DFT results

crystal & space group & case & method & remark & isotropic ⁶⁹Ga hyperfine coupling a [MHz] & axial ⁶⁹Ga hyperfine coupling b (A∥ = a + 2b) [MHz] \\
\hline
wurtzite gallium(III) nitride & P6$_{3}$mc & (Va$_{\mathrm{N}}$ + Li$_{\mathrm{Ga}}$) complex, charge 0, spin 1/2, about Cs symmetry, nucleus: Ga with 4 N at 1.93 to 1.98 Å, 6.21 Å from the atom with the most spin & PBEsol on HSE06 geometries & this charge is never the stable one; rough, as it's sensitive to the k-mesh; the isotropic part lacks core polarization & 24.9 & 1.27 \\